First-principles data

compound; space group; case; functional; remark; result
InGa3As3Sb; P3m1; -; HSE; -; lowest zone-center optical phonon frequency (negative if imaginary) 41.49 cm⁻¹
InAl2P2Sb; Cm; +1.2% uniaxial deformation along [100]; GGA-PBEsol; without LO-TO splitting; highest-frequency Γ mode without LO–TO splitting 425 cm⁻¹
Sc3InN4; I4/mmm; +2% uniaxial deformation along [001]; r²SCAN; -; average volume per atom 11.9 Å³/atom
Ga3AlAsSb3; Pmm2; -; GGA-PBEsol; without LO-TO splitting; highest-frequency Γ mode without LO–TO splitting 330 cm⁻¹
HfZr2SiC4; P3m1; biaxially strained by +1.5% in the (11-20) plane; r²SCAN; -; "energy difference ΔE with respect to the unstrained lattice 5.693 meV per atom; mean in-plane stress σ_∥ (positive = tensile) 4.128 GPa"
SrAg5In; I-4m2; -; r²SCAN; -; resistivity ρ at 300 K 17.6 μΩ cm
AuCd2GaO4; I-42m; -; r²SCAN+rVV10; -; electronic DOS in a window of about ±0.2 eV centered on the Fermi energy 0.303 states/eV per atom
Tl2ZrBr6; C2/m; -; HSE; -; calculated minimum direct band gap 3.722 eV
Ca4Co4BCSi2; C2/m; -; GGA-PBEsol; -; ΔE_f -0.32 eV/atom
AlInGa2N2As2; Pm; -; r²SCAN; -; "density 5.513 g/cc; average nearest-neighbour interatomic distance 2.109 Å; unit cell dimension a 5.912 Å; cell parameter along the b axis 3.666 Å; c-axis length 6.382 Å; interaxial angle β in the conventional cell 91.21 °"
CsRbCd2P2; P4mm; -1.6% biaxial strain in the (001) plane; PBEsol0+SOC; without LO-TO splitting; highest-frequency Γ mode without LO–TO splitting 269 cm⁻¹
Ir2SnPb3; Pn-3m; -; r²SCAN; -; lowest zone-center optical phonon frequency (negative if imaginary) 44.49 cm⁻¹
YPbGe; Pm; -; GGA-PBEsol; -; "highest zone-center phonon frequency of the computed cell 186.6 cm⁻¹; ΔH_mix relative to YGe2 (Cmcm) and YPb2 (Cmcm) 70.80 meV per atom"
Ni3Sn; P63/mmc; biaxially strained by -1.6% in the (10-10) plane; GGA-PBEsol; -; lowest zone-center optical phonon frequency (negative if imaginary) 100.6 cm⁻¹
VPt; P4/mmm; -; WC; -; "basal-plane ρλ 7.840 10⁻¹⁶ Ω m²; c-axis resistivity–mean free path product 10.05 10⁻¹⁶ Ω m²"
Pb2NiN2; I4/mmm; at the lattice parameters of Ca2NiN2; r²SCAN+rVV10; -; electronic DOS in a window of about ±0.4 eV centered on the Fermi energy 0.753 states/eV per atom
TiOs2Sn; Fm-3m; -; SevenNet-l3i5 (machine-learned potential); -; "longitudinal acoustic velocity (polycrystalline average) 4.536 km/s; transverse wave speed c_T in a polycrystalline solid 1.460 km/s; θ_D from the mean sound velocity 196.2 K"
FeB; P-6m2; biaxially strained by +2.25% in the (11-20) plane; PET-OMAD-S (machine-learned potential); -; "energy difference ΔE with respect to the unstrained lattice 11.86 meV per atom; mean in-plane stress σ_∥ (positive = tensile) 11.11 GPa"
CaO2; Immm; -; LDA; -; calculated bandgap 1.73 eV
HfTi2V6Mn3; Immm; -; PET-OMat-S (machine-learned potential); -; bulk elastic modulus 172 GPa
Zr3P4; I-43d; -; GGA-PBEsol; -; "electronic DOS in a window of about ±0.4 eV centered on the Fermi energy 0.241 states/eV per atom; polycrystalline shear modulus in the Voigt-Reuss-Hill approximation 83.98 GPa; Hill-averaged Young's modulus 211.0 GPa; elastic tensor component C11 258.8 GPa; elastic tensor component C12 86.77 GPa; elastic tensor component C44 82.64 GPa"
TiAl3-type VPd3; -; biaxially strained by +2% in the (001) plane; GGA-PBEsol; without LO-TO splitting; highest-frequency Γ mode without LO–TO splitting 218 cm⁻¹
ScIrFeGa; F-43m; -; BEEF-vdW; -; ΔE_f -0.46 eV/atom
MnCu5; Cmmm; -; r²SCAN; -; "electronic DOS in a window of about ±0.2 eV centered on the Fermi energy 0.351 states/eV per atom; spin polarization P close to the Fermi level -15.02 %; maximum local spin moment 4.006 μB"
TiHfZn4; F-43m; -; MACE-MPA-0 (machine-learned potential); without LO-TO splitting; highest-frequency Γ mode without LO–TO splitting 247 cm⁻¹
Cs2K2Cd4AsP3; Cm; -; PET-MAD-S 1.6 (machine-learned potential); -; ΔE_f -0.50 eV/atom
ZrMo3N2; Amm2; -; GGA-PBEsol; without LO-TO splitting; highest-frequency Γ mode without LO–TO splitting 688 cm⁻¹
LiCd2GaS4; I-42m; -; B3LYP; -; calculated minimum direct band gap 3.368 eV
BeTe; P42/mnm; -; GGA-PBEsol; -; lowest zone-center optical phonon frequency (negative if imaginary) 21.47 cm⁻¹
Na2BiInS4; P2/m; -; GGA-PBEsol; -; ΔE_f -0.84 eV/atom
TaNbCu3Al3; P4mm; -; rev-vdW-DF2; doubtful: it includes the strain energy of another functional's geometry; ΔE_f -0.05 eV/atom
Y2Si3Al3; Pmmm; -; GGA-PBEsol; -; lowest zone-center optical phonon frequency (negative if imaginary) -52.57 cm⁻¹